Calculated properties

| Crystal | Symmetry | System | Functional | Result |
|---|---|---|---|---|
| Co4 Cu1 Ni3 | Pmmm, No. 47 | - | optB86b-vdW | DOS near E_F (about ±0.2 eV) 1.163 states/eV per atom; spin polarisation of the electronic states near the Fermi level -73.06 %; largest on-site spin moment 1.623 μ_B |
| K1 Na1 Nb1 O6 Ta1 | Pmmm, No. 47 | (100) plane strained biaxially by -0.8% | PBEsol | a-axis length 3.977 Å; unit-cell edge length b 5.565 Å; length of lattice vector c 5.567 Å; crystallographic density D_x 5.821 g cm⁻³; average nearest-neighbor distance ⟨d_NN⟩ 2.134 Å; shortest center-to-vertex distance in the Ta coordination polyhedron 1.970 Å |